Calculated properties

r²SCAN run on tetragonal Co2NiZnC (P4/mmm, tetragonal) finished: C 2p orbital occupancy per atom = 3.6, occupied C 2p band centre relative to EF = -5.69 eV